DFT results

According to r²SCAN+rVV10, the reaction Ru(EtCp)2 → C14H17Ru* + H* (by C-H scission, on the surface's metal atoms; Ru(EtCp)2 = bis(ethylcyclopentadienyl)ruthenium) at a full inhibitor layer of 3-hexyne (bound by hexyne → C6H9* + ½ H2; 2.8 per nm²), less one molecule per cell, on bare TiN(100) slab (slab cell with a surface area of 1.78 nm²) (remark: its electronic state is in doubt) has an atoms-in-molecules (AIM) charge of the reacting Ti atom at the transition state of 1.85 e, an atoms-in-molecules (AIM) charge of the reacting C atom at the transition state of -0.34 e and an atoms-in-molecules (AIM) charge of the reacting H atom at the transition state of -0.20 e.